With r²SCAN, we obtain for AcNpO4 [C2/c] an electron effective mass m* of 15.00 m_0.
Calculations on rhombohedral ZrY2La [R3m] with r²SCAN yield a width of the hyperbolic region of 0.00 eV and a mean imaginary part of the interband dielectric function from 800 to 2500 nm of 43.